optB88-vdW//rev-vdW-DF2 run on Al(acac)(CH3)2 adsorbed on Al/Cu-terminated η2-CuAl(001) (axes b < c < a), acac: acetylacetonate (remark: the same calculation in rev-vdW-DF2 missed its lab check on binding energies) finished: adsorption free energy in the harmonic approximation at 200 °C and 10 Pa = -0.84 eV, adsorption free energy in the harmonic approximation at 300 °C and 10 Pa = -0.50 eV, adsorption free energy in the harmonic approximation at 400 °C and 10 Pa = -0.17 eV
optB88-vdW//rev-vdW-DF2 run on Al(iPr-amd)Cl2 adsorbed on Al/Cu-terminated θ-CuAl2(101), iPr-amd: N,N'-diisopropylacetamidinate (remark: the same calculation in rev-vdW-DF2 missed its lab check on binding energies) finished: adsorption free energy in the harmonic approximation at 200 °C and 10 Pa = 0.32 eV, adsorption free energy in the harmonic approximation at 300 °C and 10 Pa = 0.63 eV, adsorption free energy in the harmonic approximation at 400 °C and 10 Pa = 0.95 eV
RPBE//rev-vdW-DF2 run on AlI adsorbed on Al-terminated NiAl(100) (remark: the same calculation in rev-vdW-DF2 missed its lab check on binding energies) finished: adsorption free energy in the harmonic approximation at 200 °C and 10 Pa = -1.30 eV, adsorption free energy in the harmonic approximation at 300 °C and 10 Pa = -1.05 eV, adsorption free energy in the harmonic approximation at 400 °C and 10 Pa = -0.80 eV